Computed values

Calculations on the (100) facet of GeIr2LaSi [I4mm, no. 107] (12.4 Å slab) with PBEsol yield a mean density of states in a window of roughly ±0.2 eV centred on E_F of 0.466 states/eV per atom.

With PBEsol, we obtain for the (010) facet of BaCaZn [C2/m, no. 12] (8.8 Å slab) a γ_surf of 0.49 J m⁻².

Calculations on the (001) surface of Cs2PdH2 [Pnnm] (16.3 Å film) with r²SCAN yield an EA of 0.90 eV.

Calculations on the (10-10) surface of La3RhIn3Sn2 [P-62m] (13.3 Å film) with r2SCAN+SOC yield a mean density of states in a window of roughly ±0.2 eV centred on E_F of 0.505 states/eV per atom.

With PBEsol, we obtain for double perovskite Ca2O6OsSc (remark: not the ground state) a computed gap between the highest occupied and lowest unoccupied levels of 0.000 eV.

Calculations on P_C in rhombohedral graphite (C) (1-in-50 replacement) with r2SCAN+rVV10 (remark: doubtful: a reported test of magnetic order or of stability may not show what is said of it) yield a substitutional energy of 3.48 eV.

Calculations on neutral Zr_Ni (10-fold site) in Ni12Zr [I4/mmm, no. 139] (supercell of 26 atoms, under zirconium-rich conditions) with r²SCAN yield a ΔE_f of 0.56 eV.

With r2SCAN+rVV10, we obtain for Cd_Pd (next to 2 Mg, 4 Mn and 6 Pd) in MgMn2Pd5 [C2/m, no. 12] (1-in-20 replacement) a mean density of states in a window of roughly ±0.4 eV centred on E_F of 0.353 states/eV per atom, a near-E_F spin polarization of 1.15 %, a net μ_spin per cell of 0.177 μ_B and a largest local magnetic moment (spin contribution) of 4.207 μ_B.

With OFR2, we obtain for Co2NiPd [P3m1, no. 156] (remark: doubtful: the average over energy may be far from the value at the Fermi level itself, and can even change the other way) a mean density of states in a window of roughly ±0.4 eV centred on E_F of 1.063 states/eV per atom.

Calculations on the (100) facet of Al2BP3 [Imm2, no. 44] (5.4 Å slab) with HSE12s yield an ionization potential of 5.93 eV.

With r2SCAN+SOC, we obtain for a neutral Ga vacancy (site 3 of 4) in Ga6PAs5 [R3] (24-atom cell, from the pure elements) (remark: doubtful: it includes the strain energy of another functional's geometry) a ΔE_f of 3.85 eV.

Calculations on the (010) facet of Bi3ScSe6 [P21/m, no. 11] (6.0 Å slab) with HISS+SOC yield an EA of 4.51 eV.

With PBEsol, we obtain for the (110) surface of Co5Pd [P4/mmm] (3.6 Å film) a γ_surf of 2.52 J m⁻².

Calculations on the (100) facet of Cu2In2Sb [C2/m, no. 12] (4.3 Å slab) with MACE-MPA-0 (machine-learned potential) yield a γ_surf of 0.47 J m⁻².

Calculations on P substituting for Mg in MgAl2O4 [Cmcm] (16.7% P) with r2SCAN-L (remark: doubtful) yield a computed maximum bandgap in the neighbourhood of the Fermi energy of 2.127 eV.

Calculations on AlGa2PSb2 [Cm, no. 8] with HSE06 yield a computed maximum bandgap in the neighbourhood of the Fermi energy of 1.237 eV and a computed gap between the highest occupied and lowest unoccupied levels of 1.237 eV.

With MACE-MPA-0 (machine-learned potential), we obtain for Hf_V (site 3 of 5) in RuV11 [C2/m, no. 12] (1-in-22 replacement) a substitutional energy of 0.95 eV.

With sX-LDA, we obtain for hexagonal-diamond Ge [P63/mmc] a computed gap between the highest occupied and lowest unoccupied levels of 0.045 eV.

Calculations on Bi2CsLi4Na [P3m1, no. 156] with HSE06 yield a computed bandgap energy of 0.44 eV.

Calculations on O_S in SSeSi [P-1, no. 2] (1-in-12 replacement) with r2SCAN+rVV10 yield a computed maximum bandgap in the neighbourhood of the Fermi energy of 3.071 eV and a computed gap between the highest occupied and lowest unoccupied levels of 3.071 eV.

With r²SCAN, we obtain for Hf4TaMo3Ge4 [Pm] an average distance d_avg from Mo to the 6 nearest atoms of 2.665 Å and an average distance d_avg from Ta to the 6 nearest atoms of 2.679 Å.

With HSE06, we obtain for a (110) film of Ni4Zn (about 12 Å thick ({210} on the underlying cubic axes)) a net magnetic moment μ of 0.60 μB per atom.

Calculations on a neutral Sr vacancy in Sr2Pt3PdAl4 [P-4m2] (30-atom cell, from the pure elements) with PBEsol yield a ΔE_f of 3.24 eV.

With PBEsol, we obtain for Sb_Sn (site 1 of 4) in Ge2SiSn [P3m1, no. 156] (1-in-12 replacement) a substitutional energy of 0.60 eV.